We ran DFT-HSE06 on the H interstitial in c-BN (charge 0, spin 1/2, about C3v symmetry, nucleus: B with 1 H at 1.31 Å and 3 N at 1.51 Å, with the most spin) (remark: in a test radical the isotropic part was over 25% off the all-electron value) and found that its isotropic hyperfine parameter a for ¹¹B is 62.3 MHz and its dipolar hyperfine coupling T of ¹¹B (A∥ = a_iso + 2T) is 47.9 MHz.